FrAgCu2S2 in C2/m, ordered C2/m structure with 33% unlike-atom pairs by HSE06 -> calculated electronic band gap 2.8 eV